Computed values

- anatase titania (I4_1/amd, no. 141), pair made of an yttrium atom occupying a titanium lattice site and an yttrium atom occupying a titanium lattice site, charge -1, spin 1/2, about C1 symmetry, nucleus: Y with 6 O at 2.09 to 2.37 Å, part of the defect, 2.37 Å from the atom with the most spin: PBEsol on HSE06 geometries (remark: the isotropic part lacks core polarization) ⁸⁹Y Fermi contact coupling a_iso 3.69 MHz, axial component b of the ⁸⁹Y hyperfine tensor (where A∥ = a + 2b) -0.35 MHz
- baddeleyite (zirconium dioxide), pair made of an yttrium atom occupying a zirconium lattice site and a lanthanum atom occupying a zirconium lattice site, charge -1, spin 1/2, about C1 symmetry, nucleus: Y with 7 O at 2.16 to 2.48 Å, part of the defect, 2.17 Å from the atom with the most spin: PBEsol on HSE06 geometries (remark: this charge is never the stable one; the isotropic part lacks core polarization) ⁸⁹Y Fermi contact coupling a_iso 5.22 MHz, axial component b of the ⁸⁹Y hyperfine tensor (where A∥ = a + 2b) -0.56 MHz